An O atom (bonded to 3 Ga; 2.81 Å from the defect) at an O vacancy (charge 0; the missing O was bonded to 1 Ga and 2 Zn; nearest metals Ga at 1.5 Å, Zn at 1.7 Å, Zn at 2.8 Å, In at 3.1 Å and Ga at 3.6 Å) in InGaZnO<sub>4</sub> in a low-density amorphous state at 4.75 g/cm³ was studied in r²SCAN (remark: such values missed their lab check; a learned potential made the glass), where its quadrupole coupling C_Q of ¹⁷O equals 5.36 MHz and its field-gradient asymmetry η equals 0.66. The reaction O-[C3H9Si]* + TaCl5 → O-TaCl4* + [C3H9Si]Cl at a full inhibitor layer of (dimethylamino)trimethylsilane (bound by SiMe3(NMe2) + H* → SiC3H9* + C2H7N; 2.8 per nm²), less one molecule per cell, on non-crystalline SiO<sub>2</sub> with 4.1 surface OH groups per square nanometer (1.45 nm² cell) was studied in ωB97M-V//r2SCAN+rVV10 (remark: not checked against measurements; one patch of a glass that a learned potential made; the slab has a lower form), where its transition-state energy (relative to the separated reactants) equals 0.66 eV, its activation barrier (from the adsorbed state) equals 1.63 eV, its reaction energy (from the separated reactants to the adsorbed products) equals -0.41 eV and its reaction energy (from the separated reactants to the separated products) equals -0.55 eV.